{"compound": "ScTaAlAs", "space_group": "Pm", "method": "PET-MAD-S 1.6 (machine-learned potential)", "polycrystalline shear modulus in the Voigt-Reuss-Hill approximation [GPa]": 62.55, "Young's modulus E in the Hill approximation [GPa]": 159.9, "highest Γ-point phonon frequency of the simulation cell [cm-1]": 386.8}
{"compound": "Al2GaTiSb2As2", "space_group": "Pmm2, No. 25", "system": "(4+4) SL", "method": "PBE", "max. atomic spin moment ms [μB]": 0.843}